First-principles data

| Crystal | Symmetry | Functional | Remark | Magnetic moment [Bohr magnetons per atom] |
|---|---|---|---|---|
| In3VO6 | Ia-3, #206 | r²SCAN+U | - | 0.00 |
| Ho2GeSi | Amm2, #38 | r2SCAN | 4f moments left out | 0.00 |